wurtzite GaN, nearest-neighbor Be_Ga–Mn_Ga pair, charge -1, spin 2, about Cs symmetry, nucleus: Ga with 4 N at 1.93 to 1.95 Å, 3.19 Å from the atom with the most spin, mean of 2 alike by DD-PBE0 on HSE06 geometries (remark: the isotropic part lacks core polarization) => ⁶⁹Ga isotropic hyperfine coupling 11.5 MHz, dipolar hyperfine coupling T(⁶⁹Ga) (A∥ = A_iso + 2T) 0.78 MHz